{"formula": "tetragonal AlRu4Ti5", "sg": "P4/mmm, no. 123", "xc": "MACE-MPA-0 (machine-learned potential)", "remark": "without LO-TO splitting", "top optical phonon [cm-1]": 334}
{"formula": "C2F6S", "sg": "P21/m", "case": "at 3 GPa", "xc": "r2SCAN+rVV10", "volume [Å³/atom]": 11.3}
{"formula": "tetragonal ZnCaO2", "sg": "P-4m2, no. 115", "xc": "DFT (PBEsol)", "mean electron mass [m_e]": 0.27}
{"formula": "trigonal In2GaBAs4", "sg": "P3m1, no. 156", "xc": "PET-OMAD-S (machine-learned potential)", "bulk modulus [GPa]": 64}